Simulation summary

* Ru (space group Fm-3m), in tension along [210], other stresses relaxed: RPBE (remark: the same calculation in r2SCAN missed its lab check; in r2SCAN an instability sets in before the peak) ideal tensile strength (first maximum of the true stress) 36.6 GPa
* InP (space group F-43m), ordered alloy with N on 1 of 8 P sites, neutral In8P7N cell of symmetry F-43m, in tension along [111], other stresses relaxed: RPBE (remark: not checked against measurements; the structure may change to another form before the highest stress; the functionals may not fail in the same way; earlier instabilities weren't tested; the guest probably rearranges at a first, lower peak) ideal tensile strength (a later, higher peak of the true stress) 7.30 GPa
* Cu (space group Fm-3m), ordered alloy with Cr on 1 of 16 Cu sites, neutral Cu15Cr cell of symmetry Im-3m, in tension along [110], other stresses relaxed: RPBE (remark: not checked against measurements; earlier instabilities weren't tested) ideal tensile strength (first maximum of the true stress) 4.29 GPa, critical engineering strain ε_c at peak tensile stress 7.5 %, change in ideal tensile strength relative to the pure host -3.1 %
* hexagonal CdS (space group P6_3mc), wurtzite structure, in tension along [10-10], other stresses relaxed: HSE06 on r2SCAN geometries (remark: the same calculation in r2SCAN missed its lab check) tensile σ_ideal (estimated at r2SCAN ε_peak) 10.5 GPa
* Y2O3 (space group Ia-3), bixbyite-type structure, in tension along [100], other stresses relaxed: RPBE (remark: the same calculation in r2SCAN missed its lab check; in r2SCAN an instability sets in before the peak; the crystal gives way abruptly) ideal tensile strength (first maximum of the true stress) 33.6 GPa
* Rh (space group Fm-3m), in tension along [211], other stresses relaxed: GGA-PBEsol (remark: the same calculation in r2SCAN missed its lab check; in r2SCAN an instability sets in before the peak) ideal tensile strength (first maximum of the true stress) 31.9 GPa
* KTaO3 (space group Pm-3m), cubic perovskite structure, in tension along [111], other stresses relaxed: GGA-PBEsol (remark: the same calculation in r2SCAN missed its lab check; in r2SCAN an instability sets in before the peak) ideal tensile strength (first maximum of the true stress) 72.6 GPa
* orthorhombic PtSi (space group Pnma), MnP-type structure, axes b < a < c, in tension along [010], other stresses relaxed: r²SCAN (remark: this method missed its lab check; in r2SCAN the structure is unstable, or nearly so, even before it's strained; earlier instabilities weren't tested) ideal tensile strength (first maximum of the true stress) 19.4 GPa